Calculated properties

* rhombohedral Fr2AgGa3F12 in R-3m: r2SCAN meta-GGA volume 16.2 Å³ per atom